Calculated properties

Formula  System  Method  Remark  log10 of the Ru(0001)/SiO2 uptake rate ratio at 150 °C
clean (0001) surface of ruthenium in comparison with amorphous SiO2 bearing 4.1 OH per square nanometer  initial uptake of (benzene)(1,3-cyclohexadiene)ruthenium after the inhibitor acetic acid (100 Pa; a full layer wherever it stays), p_precursor = 10 Pa  transition-state theory on optB88-vdW//r2SCAN+rVV10 (no better than guessing on published processes)  r2SCAN+rVV10 missed its lab check on sticking probabilities; first steps on ideal surfaces, not a film's selectivity; one patch of a glass that a learned potential made; the slab has a lower form; this approach missed its lab check on selectivity; uptake on Ru(0001) is rough; uptake on SiO2 may be too low  -10.5